According to harmonic transition-state theory on optB88-vdW//rev-vdW-DF2, the reaction SiBr3Cl* → SiBr2Cl* + Br* on Si-terminated tetragonal WSi2(112) (remark: the same calculation in rev-vdW-DF2 missed its lab check on barriers) has a log10 of the forward rate constant in s⁻¹ (200 °C) of 9.0, a log10 of the forward rate constant in s⁻¹ (300 °C) of 9.6, a log10 of the forward rate constant in s⁻¹ (400 °C) of 10.0, a log10 of the backward rate constant in s⁻¹ (300 °C, per site at unit coverages) of -5.2 and a log10 of the reaction probability per collision from the gas (300 °C) of -2.2.